Calculated properties

| Formula | Space group | Functional | Result |
|---|---|---|---|
| Pd8Ga2Sn | C2/m | DFT (r2SCAN) | interband ε2 (0.5 eV) 69; interband ε2 (0.75 eV) 46; interband ε2 (1 eV) 28; interband ε2 (1.25 eV) 26; interband ε2 (1.5 eV) 19; interband ε2 (2 eV) 16 |
| triclinic CsBiHg₂Br₈ | P1̄, no. 2 | r²SCAN+rVV10 | electrons per atom (filled shells, Cs 5p) 6.0; band centre from the valence band top (filled shells, Cs 5p) -6.84 eV; electrons per atom (filled shells, Bi 6s) 2.0; band centre from the valence band top (filled shells, Bi 6s) -9.41 eV; electrons per atom (filled shells, Bi 6p) 2.0; electrons per atom (filled shells, Hg 5d) 10 |